DFT results

Calculations on Sr2Au4InGa3 [P-4m2, no. 115] with DFT-HSE06 yield a density of states within about 0.4 eV of the Fermi energy of 0.375 states/eV per atom.
With rev-vdW-DF2, we obtain for substitutional Cu on the Rh site (Cu(Rh)) in A15 Cr3Rh (1/8 substitution) a density of states within about 0.4 eV of the Fermi energy of 1.385 states/eV per atom.
With DFT-PBEsol, we obtain for TiCo7Al8 [I4/mmm, no. 139] (short dopant–dopant distance) a density of states within about 0.4 eV of the Fermi energy of 0.628 states/eV per atom and a binding energy Eb of the defect pair (negative for attraction) of -0.532 eV.
Calculations on a neutral vacancy on the Al sublattice (V(Al)) (site 2 of 4) in Rh2Ni5Al7 [P2/m, no. 10] (28-site supercell) with DFT-PBEsol yield a density of states within about 0.4 eV of the Fermi energy of 0.471 states/eV per atom.
Calculations on a neutral Zn vacancy (site 1 of 3) in Ca2Zn4InGa3 [P-4m2] (30-atom cell) with DFT-HSE06 yield a density of states within about 0.4 eV of the Fermi energy of 0.316 states/eV per atom.
With r2SCAN+SOC, we obtain for Zr substituting for Ca (next to 8 In, 3 Pt and 2 Sn) in Ca2Pt2In3Sn [Cm] (1 in 8) a density of states within about 0.4 eV of the Fermi energy of 0.351 states/eV per atom.
Calculations on Mg3Y3Ir2Zn [P31m, no. 157] with BEEF-vdW yield a density of states within about 0.4 eV of the Fermi energy of 0.652 states/eV per atom.
With LAK, we obtain for neutral antisite Mo on the W sublattice (Mo(W)) in VWMoRu [F-43m, no. 216] (32-site supercell) a density of states within about 0.4 eV of the Fermi energy of 0.872 states/eV per atom.
Calculations on NbMoSn2S8 [Pmm2, no. 25] with r2SCAN+SOC yield a density of states within about 0.4 eV of the Fermi energy of 0.377 states/eV per atom.
With DFT-PBEsol, we obtain for Mg3Y2Co2 [Cmmm, no. 65] a density of states within about 0.4 eV of the Fermi energy of 0.850 states/eV per atom.
With N12, we obtain for substitutional Cd on the Mg site (Cd(Mg)) in MgPd4In3 [I4/mmm, no. 139] (1/4 substitution) a density of states within about 0.4 eV of the Fermi energy of 0.347 states/eV per atom.
With rev-vdW-DF2, we obtain for LaRhIn [P31m, no. 157] a density of states within about 0.4 eV of the Fermi energy of 0.727 states/eV per atom.